| Crystal | Symmetry | Case | Method | Remark | Result |
|---|---|---|---|---|---|
| NbNiCuAl | F-43m | (110) surface, 10.6 Å film | DFT-PBEsol | - | density of states N(E) averaged over approximately EF ± 0.2 eV 0.519 states/eV per atom |
| ordered Ba0.5Ca1.5Ge | Pmc21 | - | DFT-r2SCAN | - | atomic volume 30.8 Å³ per atom |
| GaPd6Zr | P4/mmm | - | r2SCAN+D3(BJ)-ATM | - | density of states N(E) averaged over approximately EF ± 0.4 eV 0.386 states/eV per atom |
| ordered Zr0.8Ti0.2Zn | P4/mmm | - | HISS | - | calculated electronic band gap 0.00 eV |
| AlInMgTe4 | I-4 | Hf replacing In, 1 out of 5 | DFT-HSE06 | doubtful: it includes the strain energy of another functional's geometry | substitution energy E_sub 0.44 eV |
| Zn2Ta3N(001) surface | P4132 | 6.9 Å thick | DFT-HSE06 | - | calculated electronic band gap 0.00 eV |
| Au2Mg2Ca | P4/mmm | neutral Au-on-Ca antisite, 30-atom supercell | DFT-PBEsol | doubtful: the cell's symmetry or starting geometry may have kept it from a lower structure | density of states N(E) averaged over approximately EF ± 0.4 eV 0.425 states/eV per atom |
| ScY3La2Te6 | P-1 | neutral Sc-on-Y antisite (site 2 of 2), relative to the pure elements, supercell of 36 atoms | DFT-HSE06 | doubtful: it includes the strain energy of another functional's geometry | formation enthalpy 0.69 eV |
| VTaSi | P-62m | - | DFT-HSE06 | - | density of states N(E) averaged over approximately EF ± 0.4 eV 0.176 states/eV per atom; spin polarisation of the electronic states near the Fermi level -18.92 %; highest spin moment of any atom 1.546 μ_B |
| Pd3Co5(11-20) surface | P3m1 | 3.9 Å thick | DFT-PBEsol | - | vacuum work function 4.73 eV |
| Ni8Ca | I4/mmm | neutral vacant Ni site (next to 2 Ca and 10 Ni), 27-atom supercell | DFT-r2SCAN | - | density of states N(E) averaged over approximately EF ± 0.4 eV 1.090 states/eV per atom; spin polarisation of the electronic states near the Fermi level -72.12 %; net spin magnetisation per cell 13.94 μ_B; highest spin moment of any atom 0.755 μ_B |
| Ga8AsN7 | Fm-3m | - | PET-OMat-S (machine-learned potential) | - | atomic volume 11.0 Å³ per atom |
| La10Sn4O3 | I4/mmm | Al substituting for Sn (9-fold site), 1 in 8 | DFT-PBEsol | - | substitution energy E_sub 1.43 eV |
| GdKS2(11-20) surface | R-3m | 4.0 Å thick | DFT-HSE06 | - | magnetization M 1.75 μB per atom |
| Al3RuNb8C4 | Imm2 | - | r2SCAN+SOC | - | density of states N(E) averaged over approximately EF ± 0.4 eV 0.388 states/eV per atom |
| ZnV2O6 (zinc metavanadate) | C2 | Cr replacing Zn, 1 out of 4 | DFT-PBEsol | doubtful: this method may have relaxed the cell to another structure than the given one | unit-cell parameter a 9.842 Å; b lattice parameter 3.592 Å; lattice parameter c 6.718 Å; mean distance between the dopant and its 4 nearest neighbours 1.922 Å; lattice volume change on a per-atom basis -1.433 % |